First-principles data

formula & system & functional & remark & smallest-magnitude principal value of the ¹¹B hyperfine tensor [MHz] & principal ¹¹B hyperfine coupling constant with the second-largest absolute value [MHz] & largest-magnitude principal value of A(¹¹B) [MHz] & core-polarization correction to the ¹¹B Fermi-contact hyperfine coupling [MHz] \\
\hline
c-BN & B on the N site, charge 0, spin 1, about Cs symmetry, nucleus: B with 3 N at 1.53 to 1.57 Å and 1 B at 1.66 Å, 1.66 Å from the atom with the most spin & HSE06 hybrid DFT & the ground state is unsure; in a test radical the isotropic part was over 25% off the all-electron value & 20.3 & 20.5 & 46.0 & -7.52 \\